According to rev-vdW-DF2, the surface reaction O3_ads → O2_ads + O_ads on Ru(0001) with 5.9 × 10¹⁴ cm⁻² of preadsorbed O (A = 1.02 nm²) (remark: this method missed its lab check on clean surfaces' barriers; no saddle, as the path falls straight to the products; a reactant or product has no intact minimum) has a maximum of the proposed path's energy profile (separately adsorbed products set to zero) of 2.50 eV and an E_max(proposed path) − E(gas-phase reactant) of -3.15 eV.

At the rev-vdW-DF2 level, the loss of one I atom from adsorbed MoOI2 to the Mo(110) surface, leaving MoOI* and I*, at an oxygen precoverage of 10.7 atoms per nm² (A = 1.12 nm²) (remark: this method missed its lab check on clean surfaces' barriers; the layer rearranges into a higher form than its reference, and a lower one may exist; the layer has a lower arrangement that the search missed; the barrier may be too high, as the path starts above the reactants' lowest state; no saddle, and the path may rise further) shows a maximum of the proposed path's energy profile (separately adsorbed products set to zero) of 2.46 eV.

At the rev-vdW-DF2 level, the conversion of surface-bound O3 to surface-bound O2 and one O adatom on Rh(111) with acac preadsorbed at an areal density of 1.9 nm⁻² (1.57 nm² cell, acac: acetylacetonate) (remark: this method missed its lab check on clean surfaces' barriers; the layer rearranges into a higher form than its reference, and a lower one may exist; no saddle, as the path falls straight to the products; a reactant or product has no intact minimum) shows a maximum of the proposed path's energy profile (separately adsorbed products set to zero) of 2.42 eV and an E_max(proposed path) − E(gas-phase reactant) of -2.86 eV.